Computed values

Pb7S2I10 [Pm] was studied in PBE, where its energy of formation equals -0.60 eV per atom.

Within r2SCAN, TiVPd2Ga2 [P6_3/mmc] is found to have an energy of formation of -0.54 eV per atom.

Within r²SCAN+U, Sr2ScMoO6 [P-1] is found to have an energy of formation of -3.12 eV per atom.

KSrCl3 [Pnma] was studied in r²SCAN+rVV10, where its energy of formation equals -2.65 eV per atom.